Simulation summary

Calculations on MnPtFe6 [P4/mmm] with GGA-PBEsol (remark: doubtful) yield a unit-cell parameter a of 3.535 angstrom and a c-axis lattice parameter of 7.114 angstrom.
Calculations on substitutional potassium on the calcium site in Na2CaOF2 [P4/mmm] (under +1% of biaxial strain in the (001) plane (on the ordered crystal's own axes), 1 in 4) with GGA-PBEsol yield a unit-cell parameter a of 4.693 angstrom, a c-axis lattice parameter of 4.577 angstrom, a ⟨dNN⟩ (dopant site, 6-fold coordination) of 2.467 angstrom and a ΔV_atom/V_atom of 0.826 %.
Calculations on substitutional fluorine on the boron site in Ti2ReB2 [P4/mbm] (12.5% F) with r²SCAN yield a unit-cell parameter a of 5.979 angstrom, a c-axis lattice parameter of 3.185 angstrom, an average distance from the impurity site to its closest neighbour of 2.114 angstrom and a ΔV_atom/V_atom of 1.989 %.
With GGA-PBE, we obtain for substitutional nitrogen on the sulfur site (site 3 of 3) in Al2S3 [Cc] (1 in 18) a unit-cell parameter a of 11.40 angstrom, a b of 6.494 angstrom, a c-axis lattice parameter of 7.047 angstrom, a ⟨dNN⟩ (dopant site, 2-fold coordination) of 1.802 angstrom and a ΔV_atom/V_atom of -1.383 %.